DFT results

Calculations on γ-GaSe in R3m (+0.8% uniaxial strain along [11-20]) with HSE06+D3 yield a mean transverse strain of -0.094 %.

Calculations on RaAlInTe$_4$ in I222, #23 ([100] axis strained by +2.4%, remaining dimensions unchanged) with HSEsol yield a calculated band gap of 1.99 eV.

Calculations on ZnTiF6 in R-3 with r2SCAN (remark: without LO-TO splitting) yield a highest zone-center phonon of 656 cm-1.

With HISS+SOC, we obtain for AuCu$_2$Sn in I$\bar{4}$m2, #119 a calculated band gap of 0.00 eV.